Simulation summary

We ran PBEsol on CdPt3 (space group Pm-3m) and found that its formation energy per atom is -0.17 eV atom⁻¹. We ran PET-OMat-S (machine-learned potential) on TaNb3 (space group Fm-3m) and found that its formation energy per atom is 0.00 eV atom⁻¹. We ran LDA on ZrMo2Cr (space group P2/m) and found that its density of states within about 0.2 eV of the Fermi energy is 0.766 states/eV per atom and its average electron speed at the Fermi level is 4.902 10⁵ m/s. When NiCu2Ag (space group P4/mmm, No. 123) is calculated with r2SCAN, the formation energy per atom is 0.16 eV atom⁻¹. We ran PBEsol on Ba2PbSnO6 (space group P4/mmm) (+1% uniaxial strain along [110], other dimensions held) (remark: doubtful: the average over energy may be far from the value at the Fermi level itself, and can even change the other way) and found that its density of states within about 0.2 eV of the Fermi energy is 0.225 states/eV per atom. We ran PBE on Zr4Al2CN (space group P-31m, No. 162) (remark: doubtful: it includes the strain energy of another functional's geometry) and found that its relative energy vs. P-3m1 ordering is -17.38 meV/atom. When Mg3CuO4 (space group Pm-3m, No. 221) is calculated with HSE06, the calculated band-gap energy is 0.00 eV. When CdZnW2O8 (space group P2, No. 3) (uniaxial [010] strain of -3%) is calculated with LDA (remark: doubtful), the hole conductivity effective mass (directional harmonic mean) is 1.053 mₑ. We ran rSCAN on MgSiN2 (space group R3m, No. 160) and found that its effective mass of electrons is 0.29 mₑ. In the lab, Al0.5In0.5N (alloy, wurtzite, P63mc) shows an optical gap of 2.56 eV (film, sputtered on sapphire, degenerate n-type 10^20-10^21 cm-3, Burstein-Moss shifted). When InAlN2 (space group R3m) is calculated with PBEsol, the calculated E_g (direct) is 0.809 eV. We ran PBE on Ag2Tl2AsCl (space group Pmn21, No. 31) and found that its lattice parameter a is 4.576 Å, its b is 9.209 Å, its length of lattice vector c is 8.292 Å, its ρ_calc is 6.985 g/cm³, its mean nearest-neighbour distance is 2.688 Å and its minimum distance from Ag to its nearest neighbors is 2.433 Å. When CrMnTe2 (space group Pmma, No. 51) (relaxed from Pmma) is calculated with MACE-MPA-0 (machine-learned potential) (remark: doubtful: it relaxed to a cell whose proportions differ from the given one's by over 8%), the average volume per atom is 23.6 Å3/atom. We ran r2SCAN on ordered CdS0.5Se0.5 (space group Cm, No. 8) and found that its effective mass of electrons is 0.12 mₑ. We ran LAK on SrPbF4 (space group P4/nmm, No. 129) and found that its calculated E_g (direct) is 4.721 eV. When ordered InP0.4As0.6 (space group R3m, No. 160) is calculated with LDA, the average volume per atom is 26.7 Å3/atom. When Hf2Nb2VC5 (space group R3m, No. 160) is calculated with PBEsol, the lattice parameter a is 3.151 Å, the length of lattice vector c is 38.42 Å, the ρ_calc is 9.860 g/cm³ and the mean nearest-neighbour distance is 2.206 Å. When Pt3Cu (space group Cmmm, No. 65) (same cell size and shape as Pt3Pd) is calculated with PBEsol, the mean nearest-neighbour distance is 2.753 Å and the average nearest-neighbor distance at the 12-coordinate Cu site is 2.759 Å. We ran r2SCAN+D3(BJ) on Nb3AlC2 (space group P63/mmc, No. 194) (under biaxial strain of +2% in the (0001) plane) and found that its density of states within about 0.4 eV of the Fermi energy is 0.330 states/eV per atom. We ran GFN1-xTB (tight binding) on Ga7As6Sb (space group I-4m2) and found that its average volume per atom is 24.8 Å3/atom. We ran PBEsol on ordered Ga0.5Al0.5N (space group Pm, No. 6) (under biaxial strain of +2.4% in the (010) plane) and found that its strain-induced change in total energy is 15.18 meV/atom and its half-trace of the in-plane stress tensor (compression negative) is 9.259 GPa. When TaWCo4 (space group F-43m, No. 216) (opposite spins on successive (001) layers) is calculated with PBE, the ρ_calc is 13.43 g/cm³ and the mean nearest-neighbour distance is 2.491 Å. When ordered PbS0.2Te0.8 (space group I4/mmm, No. 139) (external pressure of 1.5 GPa) is calculated with PBEsol, the calculated band-gap energy is 0.21 eV. We ran PBE on Pt2CuAl6 (space group I4/mmm) and found that its density of states within about 0.2 eV of the Fermi energy is 0.368 states/eV per atom. We ran LDA+U on MgCoTi2O6 (space group R3, No. 146) (uniaxial [1-100] strain of +1.2%) and found that its max. atomic spin moment m_s is 2.688 μB. When Ru2Co3Ni3 (space group P4mm, No. 99) is calculated with PBEsol, the average volume per atom is 11.1 Å3/atom. When YScGaN3 (space group Cm, No. 8) is calculated with PBE, the hole conductivity effective mass (directional harmonic mean) is 0.405 mₑ. We ran SevenNet-0 (machine-learned potential) on Ta5TiC6 (space group C2/m, No. 12) and found that its bulk modulus is 299 GPa. When RbLiSO4 (space group P63) is calculated with PBE, the effective mass of electrons is 0.57 mₑ. When maricite NaMnPO4 (space group Pnma) (-0.5% biaxial strain in the (100) plane) is calculated with r2SCAN (remark: not the ground state), the max. atomic spin moment m_s is 4.192 μB, the strain-induced change in total energy is 0.260 meV/atom and the half-trace of the in-plane stress tensor (compression negative) is -0.708 GPa. We ran PET-OMAD-S (machine-learned potential) on In3V3N8 (space group Pm, No. 6) and found that its formation energy per atom is -0.33 eV atom⁻¹. We ran PBE on AlBN2 (space group Cm, No. 8) (+1% biaxial strain parallel to (001), zero out-of-plane strain) and found that its strain-induced change in total energy is 2.769 meV/atom and its half-trace of the in-plane stress tensor (compression negative) is 5.158 GPa. When ZrTa2C3 (space group P2/m, No. 10) is calculated with PET-OMAD-S (machine-learned potential), the average volume per atom is 11.4 Å3/atom.